compound & space group & case & functional & result \\
\hline
V$_{2}$Mo$_{3}$ intermetallic & No. 166 & - & MACE-MPA-0 (machine-learned potential) & elastic stiffness coefficient c$_{44}$ 122.2 GPa; polycrystalline Poisson's ratio ν (Hill average) 0.349; polycrystalline longitudinal sound velocity 6.812 km s⁻¹; polycrystalline transverse sound velocity 3.277 km s⁻¹; Debye temperature (elastic) 446.4 K \\
Bi-IV & No. 64 & -2% uniaxial strain parallel to [010] & DFT-HSE06 & DOS near E$_{F}$ (about ±0.2 eV) 0.480 states/eV per atom; axial stress under uniaxial loading (tensile positive) -0.792 GPa \\
VMoN2 & P-6m2 & - & TM & E$_{form}$ -0.9 eV atom⁻¹ \\
PdSe2 & Pa-3 & - & AM05 & DOS near E$_{F}$ (about ±0.4 eV) 0.558 states/eV per atom \\